Simulation summary

A Nb-on-Ge substitution in cubic Mn2CoGe (F-43m, No. 216) (1 in every 8 substituted) was studied in r2SCAN meta-GGA, where its electronic DOS in a window of about ±0.4 eV centered on the Fermi energy equals 0.540 states/eV per atom, its degree of spin polarisation around EF equals -34.54 %, its total magnetization of the cell equals 66.49 μB and its max. atomic spin moment ms equals 3.786 μB.

Within HSE06 hybrid DFT, orthorhombic Ni3Sn2Sb (Cmcm, No. 63) is found to have an electronic DOS in a window of about ±0.4 eV centered on the Fermi energy of 0.351 states/eV per atom.